First-principles data

Formula  Case  Theory  Remark  Minimum energy thermochemically required for the reaction at 0 K [eV]
the gas-phase ion-pair formation e⁻ + CH2ClBr → CH2Br⁺ + Cl⁻ + e⁻  -  ωB97M-V//ωB97X-D3(BJ)  not checked against measurements  8.38
gas-phase dissociative ionization e⁻ + SiMe3(CH2tBu) → SiMe3⁺ + CH2tBu + 2 e⁻  -  r2SCAN-D4//ωB97X-D3(BJ)  not checked against measurements  9.70
gas-phase dissociative electron attachment e⁻ + SiCpCl2 → SiCpCl + Cl⁻  -  r2SCAN-D4//ωB97X-D3(BJ)  not checked against measurements  -0.81
gas-phase dissociative ionization e⁻ + Cu(NHMe) → Cu + NHMe⁺ (rearranged) + 2 e⁻  -  B2GP-PLYP-D3(BJ)//ωB97X-D3(BJ)  not checked against measurements  8.13
gas-phase ion-pair formation e⁻ + EtCOOH → CH3CHC(O)OH⁺ + H⁻ + e⁻  parent molecule: propionic acid  PBE0-D3(BJ)//ωB97X-D3(BJ)  not checked against measurements  11.69
gas-phase dissociative ionization e⁻ + SiEt(NMe2) → SiEt + NMe2⁺ + 2 e⁻  -  r2SCAN-D4//ωB97X-D3(BJ)  not checked against measurements; a ground state's spin is unsure; the ion is taken intact, though it has a lower isomer  12.37
electron-impact dissociative attachment of AlH2(OH2) gas forming AlH(OH2) and H⁻  -  PBE0-D3(BJ)//ωB97X-D3(BJ)  not checked against measurements; a structure keeps a stray imaginary mode  1.75
gas-phase dissociative ionization e⁻ + VMe4 → VMe3 + CH3⁺ + 2 e⁻  -  PBE0-D3(BJ)//ωB97X-D3(BJ)  not checked against measurements  12.17
gas-phase dissociative ionization e⁻ + MeCpH → C6H7⁺ (SMILES [CH2]C1=CC=CC1) + H + 2 e⁻  parent molecule: 1-methylcyclopentadiene  B2GP-PLYP-D3(BJ)//ωB97X-D3(BJ)  this method's mean absolute error is over its lab check's limit  10.24
gas-phase dissociative electron attachment e⁻ + WO(NMe2) → W(NMe2) + O⁻  -  B2GP-PLYP-D3(BJ)//ωB97X-D3(BJ)  not checked against measurements  6.09
the gas-phase dissociative ionization e⁻ + CuCl(PMe3) → CuCl⁺ + PMe3 + 2 e⁻  -  ωB97M-V//ωB97X-D3(BJ)  not checked against measurements  12.23
OH⁻ + SiF2 fragmentation channel in DEA to gaseous SiF2(OH)  -  CCSD(T)//ωB97X-D3(BJ)  not checked against measurements  1.62
gas-phase dissociative electron attachment e⁻ + NMe2Pr → CH2NMe2⁻ + C2H5  parent molecule: N,N-dimethylpropylamine  ωB97M-V//ωB97X-D3(BJ)  not checked against measurements  3.67
the gas-phase ion-pair formation e⁻ + ZrFCl2 → ZrFCl⁺ + Cl⁻ + e⁻  -  r2SCAN-D4//ωB97X-D3(BJ)  not checked against measurements  8.98
the gas-phase dissociative ionization e⁻ + ZrCl4 → ZrCl3 + Cl⁺ + 2 e⁻  -  ωB97M-V//ωB97X-D3(BJ)  not checked against measurements  17.84
electron-impact ion-pair formation from gas-phase SiH2(NH2) yielding SiH2⁺ and NH2⁻  -  CCSD(T)//ωB97X-D3(BJ)  not checked against measurements  11.79
gas-phase ion-pair formation e⁻ + Nb(NtBu)(NEt2)3 → Nb(NtBu)(NEt2)2⁻ + NEt2⁺ (rearranged) + e⁻  -  r2SCAN-D4//ωB97X-D3(BJ)  not checked against measurements  8.25
electron-impact ion-pair formation from gas-phase RuI2(CO)4 producing RuI2(CO)3⁻ and CO⁺  -  r2SCAN-D4//ωB97X-D3(BJ)  not checked against measurements  12.16
gas-phase dissociative ionization e⁻ + TaCl4(dmae) → TaCl3(dmae)⁺ + Cl + 2 e⁻  dmae: 2-dimethylaminoethoxo  ωB97M-V//ωB97X-D3(BJ)  not checked against measurements  9.99
gas-phase dissociative electron attachment e⁻ + AlHPh → AlH + Ph⁻  -  ωB97M-V//ωB97X-D3(BJ)  not checked against measurements  1.15
gas-phase electron-impact dissociative ionization CH2NH2 + e⁻ → CH2⁺ + NH2 + 2e⁻  parent molecule: aminomethyl radical  B2GP-PLYP-D3(BJ)//ωB97X-D3(BJ)  not checked against measurements  14.55
gas-phase dissociative ionization e⁻ + B(SMe)3 → B(SMe)2 + SMe⁺ + 2 e⁻  -  CCSD(T)//ωB97X-D3(BJ)  not checked against measurements  13.45
the gas-phase dissociative ionization e⁻ + Ti(NH2)2(NMe2) → Ti(NH2)2⁺ + NMe2 + 2 e⁻  -  PBE0-D3(BJ)//ωB97X-D3(BJ)  not checked against measurements  9.83
electron-impact dissociative attachment of Te(SiH3)Cl gas forming Te(SiH3) and Cl⁻  -  r2SCAN-D4//ωB97X-D3(BJ)  not checked against measurements  -1.07
gas-phase dissociative ionization e⁻ + Ru(acac)(CO)2 → Ru(CO)2 + acac⁺ (rearranged) + 2 e⁻  acac: acetylacetonato  r2SCAN-D4//ωB97X-D3(BJ)  not checked against measurements  12.86
gas-phase dissociative ionization e⁻ + WF5(NHMe) → WF4(NHMe) + F⁺ + 2 e⁻  -  r2SCAN-D4//ωB97X-D3(BJ)  not checked against measurements  22.30
gas-phase electron-impact dissociative ionization InBr3(C2H4) + e⁻ → C2H4⁺ + InBr3 + 2e⁻  -  ωB97M-V//ωB97X-D3(BJ)  not checked against measurements  10.76
gas-phase dissociative ionization e⁻ + ZrCp2Me → ZrCpMe⁺ + Cp + 2 e⁻  -  B2GP-PLYP-D3(BJ)//ωB97X-D3(BJ)  not checked against measurements  10.64
gas-phase ion-pair formation e⁻ + InBr3(thf) → InBr2(thf)⁺ + Br⁻ + e⁻  thf: tetrahydrofuran  PBE0-D3(BJ)//ωB97X-D3(BJ)  not checked against measurements  6.73
the gas-phase ion-pair formation e⁻ + AlH2Me → AlH2⁺ + CH3⁻ + e⁻  -  B2GP-PLYP-D3(BJ)//ωB97X-D3(BJ)  not checked against measurements  10.53
the gas-phase dissociative ionization e⁻ + Mo(O)EtCl → Mo(O)Et + Cl⁺ + 2 e⁻  -  PBE0-D3(BJ)//ωB97X-D3(BJ)  not checked against measurements; a ground state's spin is unsure  17.49
gas-phase Pt(CO)2⁺ production via e⁻ + Pt(CO)2(PF3) → Pt(CO)2⁺ + PF3 + 2e⁻  -  PBE0-D3(BJ)//ωB97X-D3(BJ)  not checked against measurements  10.14